First-principles data

Within r²SCAN, Co4Sn6Y(001) (I-42m, #121) (thickness t = 13.9 Å) is found to have a surface energy of 1.00 J/m2.
Within r²SCAN, AgCaLaY(110) (P4mm, #99) (thickness t = 12.8 Å) is found to have a density of states within about 0.2 eV of the Fermi level of 1.075 states/eV per atom.
Ru2SiV (P42/mmc, #131) was studied in HLE17, where its theoretical band gap equals 0.00 eV.
Ba5Se3STe (Cm) was studied in r²SCAN, where its formation energy equals -2.32 eV/atom.